First-principles data

1. CrMoO4 [Cmmm]: r2SCAN+U fit to orders, Monte Carlo Curie temperature from energy mapping 209 K
2. monoclinic Na2SnO3 (sodium metastannate) [No. 15]: r2SCAN+rVV10 formation enthalpy -1.98 eV atom⁻¹; vs lab value: Na2SnO3 (phase not stated): formation enthalpy -276 kcal/mol (298 K)
3. monoclinic POCl5 [No. 7], gap: HSE06, wavelength: 589, thickness: 500: r2SCAN+D4 with independent particles and HSE06's gap, at long wavelengths static refractive index in the independent-particle approximation 1.65, IPA birefringence Δn(0) in the static limit 0.147
4. full-Heusler AlTiRu2: r2SCAN density 8.30 g cm⁻³, E_hull (compound itself excluded from the hull) -3 meV per atom, atomisation energy per atom 6.05 eV atom⁻¹, density of states at the Fermi level 0.88 per eV per atom